r2SCAN meta-GGA run on monoclinic Ca4Ni3C5 (C2/m, No. 12) finished: plasma frequency ω_p = 1.64 eV, √⟨v_F²⟩ = 2.70 ×10⁵ m/s, electrical resistivity times electron MFP = 55.5 ×10⁻¹⁶ Ω m², lowest plasma frequency ω_p = 0.97 eV, largest principal value of ω_p = 2.15 eV, ρ_0λ along the best axis = 38.1 ×10⁻¹⁶ Ω m²